Computed values

TaWMo4P6 (Pmm2), +0.8% biaxial strain in the (010) plane; DFT (PBEsol); length of lattice vector a: 3.242 Å; lattice parameter b: 9.563 Å; c lattice constant: 5.624 Å; ρ: 8.898 g/cc; average nearest-neighbor distance: 2.449 Å; shortest P nearest-neighbour distance: 2.441 Å
zincblende GaN (No. 216); HSE06@PBE; calculated direct gap Eg,dir: 2.735 eV [observed: band gap 3.3 eV (zincblende, low temperature)]
HfSi2O6 (C222), +3% shear strain between [001] and [100]; HSE06@PBE; calculated direct gap Eg,dir: 6.882 eV
FePt2Ni9 (P4/mmm), +2% uniaxial strain along [001]; DFT (PBE); net magnetization: 0.79 μ_B/atom
Cd2BeS2Se (P3m1); GLLB-SC; CBM effective mass: 0.19 m₀
MgO (No. 216); DFT-LDA (remark: doubtful: it includes the strain energy of another functional's geometry); energy relative to the rock-salt phase: 178.0 meV per atom
Mg4Zn3O7 (No. 166), uniaxial strain ε = +1.5% along [1-100]; SevenNet-0 (machine-learned potential); energy relative to the unstrained structure: 1.315 meV per atom; uniaxial stress (tension positive): 2.818 GPa
ZrTe2 (P-3m1), +2.25% biaxial strain in the (0001) plane; optB88-vdW; DOS within ~0.2 eV of EF: 0.253 states/eV per atom; mean Fermi speed: 3.591 10⁵ m/s; energy relative to the unstrained structure: 9.023 meV per atom; avg. in-plane stress (+ = tension): 1.929 GPa
O3-type NaCrS2; DFT (PBE) (remark: without LO-TO splitting); highest phonon wavenumber at q = 0 (without LO–TO splitting): 319 cm⁻¹
InGa3N2As2 (No. 6), uniaxial strain ε = -0.5% along [010]; MACE-MPA-0 (machine-learned potential); cell volume per atom: 18.3 A^3/atom
ordered Zr0.75Ti0.25Se2 (No. 25); MACE-MPA-0 (machine-learned potential) (remark: doubtful: it relaxed to a cell whose proportions differ from the given one's by over 8%; without LO-TO splitting); highest phonon wavenumber at q = 0 (without LO–TO splitting): 269 cm⁻¹
Sn2CSi (P-4m2); PET-MAD-S 1.6 (machine-learned potential); ΔHf: 0.64 eV/atom